Calculated properties

Within PBE, Na4Cl3F (Pm-3m) (remark: doubtful: the cell and its end members may not have kept one structure) is found to have a ΔH_mix relative to NaF (Fm-3m) and NaCl (Fm-3m) of 76.21 meV/atom.
Within PBEsol, Na2ClF (P4/mmm) is found to have a ΔH_mix relative to NaF (Fm-3m) and NaCl (Fm-3m) of 127.8 meV/atom.